Crystal	Case	Method	Remark	Arrhenius activation energy of the reaction from the adsorbed state (250 °C) [eV]	Log10 of the rate constant of the reaction from the adsorbed state in s⁻¹ (250 °C)	Log10 of the reverse rate constant in s⁻¹ (250 °C)	Arrhenius activation energy of desorption of the gaseous product (250 °C) [eV]	Log10 of the rate constant of desorption of the gaseous product in s⁻¹ (250 °C)	Log10 of the reaction probability per collision (250 °C)
OH-terminated amorphous SiO₂ (4.1 OH nm⁻²)	reaction C3H9Si* + NH3 → C3H11NSi + H* at a full inhibitor layer of (dimethylamino)trimethylsilane (bound by SiMe3(NMe2) + H* → SiC3H9* + C2H7N; 2.8 per nm²), 1.45 nm² supercell, gas pressure 10 Pa	transition-state theory on ωB97M-V//r2SCAN+rVV10	r2SCAN+rVV10 missed its lab check on layers' densities and losses; one patch of a glass that a learned potential made; the slab has a lower form	1.31	-2.1	4.8	0.69	11.6	-14.6